Calculated properties

r²SCAN+rVV10 predicts that the band of the Si-N stretch of N bonded to three Al and Si (mixed with the symmetric Al-N stretch of N bonded to three Al and Si; skeletal bend at Al bonded to four N; one mode per cell) at the reacting site after the step SiMe3(NMe2) → SiMe3* + NMe2* on adsorbate-free AlN(10-10) (cell covering 0.9 square nanometres) (remark: the product may have lower forms) has a harmonic wavenumber of 798 1/cm.

harmonic transition-state theory on RPBE//rev-vdW-DF2 predicts that the reaction SiH3CH3* → SiH2CH3* + H* on Si-terminated Mo3Si(110) precovered with 8.9 Cl per nm² (1.35 nm² cell) (remark: the layer rearranges into a higher form than its reference, and a lower one may exist; only an estimate, as no saddle converged) has a 200 °C forward rate constant, log10(k/s⁻¹) of -10.9, a 300 °C forward rate constant, log10(k/s⁻¹) of -7.2, a 400 °C forward rate constant, log10(k/s⁻¹) of -4.6, a lg(k_rev/s⁻¹) at 300 °C, site-normalised, unit coverages of 9.5 and a log10(sr) at 300 °C, with sr the reactive sticking coefficient without blocking by the layer of -22.7.

rev-vdW-DF2 gives CHC(CF3)O adsorbed on the Ir (100) facet a sum of net atomic Bader charges over the adsorbate of -0.71 e, a work function shift on adsorption at 1 adsorbate per 1.19 nm² of 0.03 eV and a harmonic ν_max of the adsorbate of 3042 1/cm.

RPBE//rev-vdW-DF2 predicts that H2O* on dmpd-precovered Ru(0001) (1.3 dmpd/nm²) (1.59 nm² cell, dmpd: 2,4-dimethylpentadienyl) (remark: the same calculation in rev-vdW-DF2 missed its lab check on clean surfaces; the clean surface's cell may differ in width) has a change in E_ads with respect to the pristine surface (positive = less strongly bound) of 0.09 eV.

LAK on r²SCAN geometries predicts that a Zn atom (bonded to 4 O; 3.78 Å from the defect) at an O vacancy holding one H (charge -1; as H on metal; the missing O was bonded to 2 In and 1 Ga; nearest metals Ga at 1.6 Å, In at 1.6 Å, In at 2.8 Å, Ga at 3.2 Å and Zn at 3.5 Å) in amorphous phase of In-Ga-Zn-O with 2:1:2 cation stoichiometry (remark: such values missed their lab check; a learned potential made the glass; it may ionize in a larger cell; metals trap two of the electrons, and in HSE06 such forms are almost never as stable as charge +1) has a ⁶⁷Zn quadrupolar coupling constant C_Q of -19.7 MHz.

r²SCAN on HSE06 geometries predicts that the Si_N–Si_N pair in beta-Si3N4 [P63/m] (charge -1, spin 1/2, on the N site with 3 Si at a mean 1.73 Å and the N site with 3 Si at a mean 1.73 Å, about C1 symmetry, nucleus: Si with 4 N at 1.73 to 1.74 Å, 5.29 Å from the atom with the most spin) (remark: this charge is never the stable one; the isotropic part lacks core polarization) has a ²⁹Si isotropic hyperfine coupling constant of -33.2 MHz and a ²⁹Si anisotropic hyperfine parameter b (with A∥ = a + 2b) of -1.78 MHz.

RPBE on r²SCAN geometries gives amorphous Ta40W35Si25 with one Ta atom replaced by Ge (unweighted average over sites) (remark: not checked against measurements; a learned potential made the glass; only 2 sites gave a value) a ΔE_sub, reference: bulk Ge, bulk Ta of 1.29 eV.

PBEsol ΔSCF on r²SCAN+rVV10 geometries gives a Cl atom (bonded to Si, and to Al of the surface) of intact adsorbed SiHCl3 on a-Al2O3 (7.2 F/nm²) (areal coverage of 0.90 per square nanometer) (remark: its lab check passed, but had no case like this; one small patch, and a learned potential made the glass; the surface is metastable, as it has a lower form; at best metastable, as a reacted form is lower) a BE(Cl 2p3/2) relative to E_vac of the surface prior to adsorption (single-line experimental calibration) of 206.93 eV.